DFT results

BaZnF<sub>4</sub> (barium zinc fluoride) in No. 88; r²SCAN; calculated band gap 5.88 eV
P<sub>2</sub>O<sub>5</sub> in No. 43; evGW0; calculated band gap 10.22 eV; vs experiment: P2O5 (amorphous): optical gap = 8.6 eV (UV absorption edge)
ScRe2BC in Cmcm, interstitial H; r²SCAN; binding energy of one added H atom -0.86 eV; volume that one added H atom takes up 2.1 Å³; change of the cell's net moment with one H atom added 0.00 μB
threefold-coordinated F adjacent to Sn in 5 nm HfO<sub>2</sub> on 3.4 nm SiO<sub>2</sub>; r²SCAN (Freysoldt); binding energy 0.0293 eV; memory window 3.79 V; log10 of the retention time in s 5.71; log10 of the erase time in s -2.92